First-principles data

We ran r²SCAN on rhombohedral CrCdF6 (space group R-3) and found that its formation energy is -2.66 eV atom⁻¹.
We ran HSE on Li3SeF (space group Pm-3m) and found that its formation energy is -2.01 eV atom⁻¹.